Calculated properties

Within hybrid DFT (HSE06), rhombohedral GeO12Si3Zn4 [R3] is found to have an alloy formation enthalpy from the R3c parent compounds ZnGeO3 and ZnSiO3 of 6.328 meV/atom.